Computed values

| formula | symmetry | case | functional | remark | result |
|---|---|---|---|---|---|
| monoclinic hafnium oxide | - | titanium-lithium pair (Ti_{Hf}–Liᵢ), net charge +1 e | DFT (r2SCAN) | such values missed their lab check | O 1s E_B(defective) − E_B(pristine) in the initial-state picture for an atom 1.6 Å from the defect centre 0.58 eV; initial-state O 1s core-level binding-energy shift relative to the perfect crystal (single atom 1.7 Å from the defect center, lower value of the 2 inequivalent sites at that distance) 0.20 eV; O 1s BE(defective) − BE(pristine), initial state only, single atom, higher-valued of 2 kinds of site at 1.7 Å from the defect centre 0.46 eV; O 1s E_B(defective) − E_B(pristine) in the initial-state picture for an atom 2.4 Å from the defect centre -0.09 eV; initial-state O 1s core-level shift (CLS, binding-energy scale) from the perfect lattice for one atom in the shell 2.8 Å from the defect center, ranked 3rd of the shell's 3 site classes by decreasing value 0.30 eV; initial-state O 1s core-level binding energy shift relative to the pristine crystal for an atom 2.8 Å from the defect center (2nd highest value among 3 inequivalent site types at that distance) 0.38 eV |
| α-Al2O3 | R-3c | Cl on O's site next to Y on Al's site, charge +1 | DFT (r2SCAN) | such values missed their lab check | initial-state O 1s core-level binding-energy shift relative to the perfect crystal (single atom 3.4 Å from the defect center, lower value of the 2 inequivalent sites at that distance) 0.38 eV; O 1s BE(defective) − BE(pristine), initial state only, single atom, higher-valued of 2 kinds of site at 3.4 Å from the defect centre 0.67 eV; O 1s E_B(defective) − E_B(pristine) in the initial-state picture for an atom 3.5 Å from the defect centre 0.36 eV; O 1s E_B(defective) − E_B(pristine) in the initial-state picture for an atom 3.7 Å from the defect centre 0.44 eV; O 1s E_B(defective) − E_B(pristine) in the initial-state picture for an atom 3.8 Å from the defect centre 0.62 eV; O 1s E_B(defective) − E_B(pristine) in the initial-state picture for an atom 3.9 Å from the defect centre 0.59 eV |
| tetragonal strontium titanate | #140 | aluminum-vacancy pair (Al_{Ti}–V_{O}), charge state +1, at the O site coordinated by 2 Ti (1.96 Å) and 4 Sr (2.76 Å) | DFT (r2SCAN) | such values missed their lab check | initial-state O 1s core-level binding-energy shift relative to the perfect crystal, averaged over 4 atoms 2.0 Å from the defect center -0.08 eV; O 1s E_B(defective) − E_B(pristine) in the initial-state picture for an atom 2.9 Å from the defect centre -0.03 eV; mean O 1s BE shift vs. defect-free bulk in the initial-state approximation (3 atoms 3.4 Å from the defect centre, lower-valued of 2 groups at this distance) 0.07 eV; O 1s BE(defective) − BE(pristine), initial state only, single atom, higher-valued of 2 kinds of site at 3.4 Å from the defect centre 0.11 eV; O 1s E_B(defective) − E_B(pristine) in the initial-state picture for an atom 4.7 Å from the defect centre 0.18 eV; O 1s E_B(defective) − E_B(pristine) in the initial-state picture for an atom 5.0 Å from the defect centre 0.70 eV |
| ordered Hf₀.₅Zr₀.₅O₂ | #7 | tantalum-vacancy pair (Ta_{Hf}–V_{Zr}), polar o-phase, (001) planes stacked Hf/Zr/Hf/Zr, q = -3 | DFT (r2SCAN) | such values missed their lab check | O 1s E_B(defective) − E_B(pristine) in the initial-state picture for an atom 4.2 Å from the defect centre -1.09 eV |
| monoclinic zirconia | - | magnesium-yttrium pair (Mg_{Zr}–Y_{Zr}), net charge -1 e | DFT (r2SCAN) | such values missed their lab check | oxygen 1s initial-state core-level shift (CLS) in binding energy with respect to the pristine crystal, for the one atom with the highest value among 3 inequivalent types 2.9 Å from the center of the defect 2.14 eV; O 1s E_B(defective) − E_B(pristine) in the initial-state picture for an atom 3.1 Å from the defect centre -0.36 eV; initial-state O 1s core-level binding-energy shift relative to the perfect crystal (single atom 3.2 Å from the defect center, lower value of the 2 inequivalent sites at that distance) -0.51 eV; O 1s BE(defective) − BE(pristine), initial state only, single atom, higher-valued of 2 kinds of site at 3.2 Å from the defect centre -0.26 eV; initial-state O 1s core-level binding-energy shift relative to the perfect crystal (single atom 3.9 Å from the defect center, lower value of the 2 inequivalent sites at that distance) -0.37 eV; O 1s BE(defective) − BE(pristine), initial state only, single atom, higher-valued of 2 kinds of site at 3.9 Å from the defect centre -0.27 eV |
| hafnium silicate | #141 | titanium-hydrogen pair (Ti_{Hf}–Hᵢ), net charge +1 e | DFT (r2SCAN) | such values missed their lab check | initial-state O 1s core-level binding-energy shift relative to the perfect crystal (single atom 2.9 Å from the defect center, lower value of the 2 inequivalent sites at that distance) 0.49 eV; O 1s BE(defective) − BE(pristine), initial state only, single atom, higher-valued of 2 kinds of site at 2.9 Å from the defect centre 0.93 eV; O 1s E_B(defective) − E_B(pristine) in the initial-state picture for an atom 3.0 Å from the defect centre 0.53 eV; O 1s E_B(defective) − E_B(pristine) in the initial-state picture for an atom 3.2 Å from the defect centre 0.35 eV; O 1s E_B(defective) − E_B(pristine) in the initial-state picture for an atom 3.5 Å from the defect centre 0.42 eV; O 1s E_B(defective) − E_B(pristine) in the initial-state picture for an atom 3.7 Å from the defect centre 0.54 eV |
| rhombohedral LaAlO3 | R-3c | N on O's site next to a vacancy of O, charge -1 | DFT (r2SCAN) | such values missed their lab check | initial-state O 1s core-level binding-energy shift relative to the perfect crystal, averaged over 2 atoms 2.4 Å from the defect center -0.05 eV; O 1s E_B(defective) − E_B(pristine) in the initial-state picture for an atom 2.9 Å from the defect centre -0.21 eV; O 1s E_B(defective) − E_B(pristine) in the initial-state picture for an atom 3.0 Å from the defect centre -0.06 eV; O 1s E_B(defective) − E_B(pristine) in the initial-state picture for an atom 3.1 Å from the defect centre 0.08 eV; initial-state O 1s core-level binding-energy shift relative to the perfect crystal (single atom 3.6 Å from the defect center, lower value of the 2 inequivalent sites at that distance) 0.00 eV; O 1s BE(defective) − BE(pristine), initial state only, single atom, higher-valued of 2 kinds of site at 3.6 Å from the defect centre 0.06 eV |
| beta-gallium oxide | - | aluminum-magnesium pair (Al_{Ga}–Mg_{Ga}), q = -1, 6-fold coordinated Ga site, host Ga–O bond lengths 1.94–2.08 Å | DFT (r2SCAN) | such values missed their lab check | O 1s E_B(defective) − E_B(pristine) in the initial-state picture for an atom 1.2 Å from the defect centre -1.27 eV; O 1s E_B(defective) − E_B(pristine) in the initial-state picture for an atom 1.4 Å from the defect centre -0.87 eV; O 1s E_B(defective) − E_B(pristine) in the initial-state picture for an atom 2.4 Å from the defect centre -0.46 eV; initial-state O 1s core-level binding-energy shift relative to the perfect crystal (single atom 2.5 Å from the defect center, lower value of the 2 inequivalent sites at that distance) -1.00 eV; O 1s BE(defective) − BE(pristine), initial state only, single atom, higher-valued of 2 kinds of site at 2.5 Å from the defect centre -0.48 eV; O 1s E_B(defective) − E_B(pristine) in the initial-state picture for an atom 2.6 Å from the defect centre -0.80 eV |
| C-type yttrium oxide | - | fluorine-germanium pair (F_{O}–Ge_{Y}), charge state 0, at the Y site with 6 O neighbors at 2.28 Å | DFT (r2SCAN) | such values missed their lab check | mean O 1s BE shift vs. defect-free bulk in the initial-state approximation (2 atoms 2.7 Å from the defect centre, lower-valued of 2 groups at this distance) -0.53 eV; initial-state ΔE_B(O 1s) w.r.t. perfect crystal (avg. of 2 atoms at r = 2.7 Å from defect center, higher-valued of 2 site types at this r) 0.41 eV; initial-state O 1s core-level binding-energy shift relative to the perfect crystal (single atom 3.4 Å from the defect center, lower value of the 2 inequivalent sites at that distance) 0.10 eV; O 1s BE(defective) − BE(pristine), initial state only, single atom, higher-valued of 2 kinds of site at 3.4 Å from the defect centre 0.62 eV; O 1s E_B(defective) − E_B(pristine) in the initial-state picture for an atom 3.5 Å from the defect centre -0.05 eV; initial-state O 1s core-level binding-energy shift relative to the perfect crystal (single atom 3.7 Å from the defect center, lower value of the 2 inequivalent sites at that distance) -0.09 eV |
| argutite (germanium dioxide) | - | gallium-vacancy pair (Ga_{Ge}–V_{O}), net charge -1 e | DFT (r2SCAN) | such values missed their lab check | initial-state O 1s core-level binding-energy shift relative to the perfect crystal, averaged over 4 atoms 2.1 Å from the defect center -0.56 eV; initial-state Ge 2p core-level binding-energy shift relative to the perfect crystal, averaged over 2 atoms 2.5 Å from the defect center -0.49 eV; O 1s E_B(defective) − E_B(pristine) in the initial-state picture for an atom 2.9 Å from the defect centre -0.50 eV; initial-state Ge 2p core-level binding-energy shift relative to the perfect crystal, averaged over 2 atoms 3.0 Å from the defect center -0.40 eV; O 1s E_B(defective) − E_B(pristine) in the initial-state picture for an atom 3.0 Å from the defect centre -0.37 eV; initial-state O 1s core-level binding-energy shift relative to the perfect crystal, averaged over 4 atoms 3.3 Å from the defect center -0.26 eV |